Compound  Space group  Functional  Result
RhZnIn₂  P6₃/mmc  r2SCAN  ρ × λ (worst axis) 29.4 ×10⁻¹⁶ Ω m²
Y₃RhZn₂  Cmmm  r2SCAN  ρ × λ (worst axis) 21.3 ×10⁻¹⁶ Ω m²
Au₃Sn₂Bi₃  Cmcm  r2SCAN+rVV10  ρ × λ (worst axis) 27.5 ×10⁻¹⁶ Ω m²
SrMgPt2Al2  P-3m1  r2SCAN  ρ × λ (worst axis) 36.3 ×10⁻¹⁶ Ω m²
Ca₄In₂Ga  R3̄m  r2SCAN  ρ × λ (worst axis) 42.0 ×10⁻¹⁶ Ω m²
CrPd14Au  P4/mmm  r2SCAN  ρ × λ (worst axis) 9.03 ×10⁻¹⁶ Ω m²; transport spin polarization 3 %
HfNbMn₂  I4/mmm  r2SCAN  ρ × λ (worst axis) 31.5 ×10⁻¹⁶ Ω m²
Sr₂AuIn  P2₁/m  r2SCAN  ρ × λ (worst axis) 54.5 ×10⁻¹⁶ Ω m²
TiW₄B₆  Cmmm  r2SCAN  ρ × λ (worst axis) 13.8 ×10⁻¹⁶ Ω m²
Mn5B3  I4/mcm  r2SCAN  ρ × λ (worst axis) 21.1 ×10⁻¹⁶ Ω m²; transport spin polarization -3 %
Zr₂Al₃Si₂  C2/m  r2SCAN  ρ × λ (worst axis) 18.2 ×10⁻¹⁶ Ω m²
LaCuGe₃  Cmmm  r2SCAN  ρ × λ (worst axis) 44.8 ×10⁻¹⁶ Ω m²
HfZr₂Zn  P4/mmm  r2SCAN  ρ × λ (worst axis) 18.3 ×10⁻¹⁶ Ω m²
Dy₂AlGe₂  P4/mbm  r2SCAN  ρ × λ (worst axis) 31.2 ×10⁻¹⁶ Ω m²
La₆BiTe₅  C2/m  r2SCAN+rVV10  ρ × λ (worst axis) 19.1 ×10⁻¹⁶ Ω m²
HfTa₅  Cmmm  r2SCAN  ρ × λ (worst axis) 8.30 ×10⁻¹⁶ Ω m²
CoNi5Pt2  C2/m  r2SCAN  ρ × λ (worst axis) 9.96 ×10⁻¹⁶ Ω m²; transport spin polarization 55 %
Cr₄Fe  C2/m  r2SCAN  ρ × λ (worst axis) 343 ×10⁻¹⁶ Ω m²
PtCuZn₃  C2/c  r2SCAN  ρ × λ (worst axis) 13.4 ×10⁻¹⁶ Ω m²
Sc5CoAu2  Pbam  r2SCAN  ρ × λ (worst axis) 39.1 ×10⁻¹⁶ Ω m²
Sr₅Pd₄  C2/m  r2SCAN  ρ × λ (worst axis) 53.5 ×10⁻¹⁶ Ω m²; transport spin polarization -16 %
Hf₂V₄Al₃C₃  C2/c  r2SCAN  ρ × λ (worst axis) 34.1 ×10⁻¹⁶ Ω m²
Sc₃Ni₂In₃  P6̄2m  r2SCAN  ρ × λ (worst axis) 28.3 ×10⁻¹⁶ Ω m²
Ca2Cu7Ga  P-4m2  r2SCAN  ρ × λ (worst axis) 14.8 ×10⁻¹⁶ Ω m²